First-principles data

OH/NH-covered β-Si3N4(0001), with 6.0 OH nm⁻² and 6.0 NH nm⁻², reaction N-H* + Hf(NMe2)4 → N-Hf(NMe2)3* + HNMe2 (Hf(NMe2)4 = tetrakis(dimethylamido)hafnium) at a full inhibitor layer of bis(dimethylamino)dimethylsilane (bound by SiMe2(NMe2)2 + H* → SiC4H12N* + C2H7N; 2.0 per nm²), less one molecule per cell,, at a gas pressure of 10 Pa, in a 1.50 nm² simulation cell by transition-state theory on optB88-vdW//r2SCAN+rVV10 (remark: not checked against measurements; an unconfirmed saddle; other bonds change too; the slab has a lower form; with estimated vibrations) => log10 of the net turnover frequency in s⁻¹ at 150 °C, neglecting competing reactions -10.6, log10 of the net turnover frequency in s⁻¹ at 250 °C, neglecting competing reactions -8.4, log10 of the net turnover frequency in s⁻¹ at 350 °C, neglecting competing reactions -7.5